First-principles data

formula & symmetry & case & method & bulk modulus [GPa] & measured \\
\hline
Zn$_3$In$_2$ & R$\bar{3}$m & - & PET-OMat-S (machine-learned potential) & 41 & - \\
RuGe & Pm$\bar{3}$m & - & RPBE & 202 & - \\
NaAsF4 & R-3m & - & DFT (LDA) & 75 & - \\
Bi$_5$PSe$_3$Te$_3$ & P3m1 & - & GFN1-xTB (tight binding) & 71 & - \\
TiWO5 & C2 & - & PET-OMat-S+D3(BJ) (machine-learned potential) & 131 & - \\
B$_5$P$_3$N$_2$ & R3m & - & PET-OMAD-S (machine-learned potential) & 202 & - \\
Sc$_4$Al$_3$N$_7$ & Immm & - & MACE-MPA-0 (machine-learned potential) & 219 & - \\
KLaTi$_2$O$_6$ & Amm2 & - & SevenNet-0+D3(BJ) (machine-learned potential) & 147 & - \\
Hf4Al2CO & P-3m1 & - & MACE-MPA-0 (machine-learned potential) & 139 & - \\
Mo$_2$Co$_3$Pt$_3$ & Pmmm & - & MACE-MPA-0 (machine-learned potential) & 252 & - \\
Mg$_2$HfSiO$_6$ & R3 & lattice fixed to that of Mg$_2$TiSiO$_6$ & DFT (PBE) & 191 & - \\
CaTiO$_3$ & Pm$\bar{3}$m & lattice fixed to that of SrTiO$_3$ & PW91 & 149 & unstrained CaTiO3 (Pnma): bulk modulus = 179 GPa \\